crystal & symmetry & system & functional & me* [mₑ] \\
\hline
tetragonal Cs₂KInBr₄ & No. 139 & - & PBEsol & 0.53 \\
orthorhombic AgC₄N₃ & No. 46 & two-dimensional crystal, 1 layer & HISS & 2.34 \\
orthorhombic ordered BiSbS₁.₅Se₁.₅ & No. 26 & - & HISS & 0.40 \\
tetragonal Li₂BaSiTe₄ & No. 121 & - & r²SCAN & 0.35 \\
monoclinic ordered Ba₀.₅Sr₀.₅Bi₂O₆ & No. 12 & - & vdW-DF3-opt1 & 0.40 \\
tetragonal Cu₂ZnCl₄ & No. 121 & - & r²SCAN & 0.35 \\
rhombohedral HfTiZrS₃Se₃ & No. 146 & - & GLLB-SC & 0.67 \\
monoclinic Ag₃PTe₂S₂ & No. 7 & - & PBEsol+D3 & 0.18 \\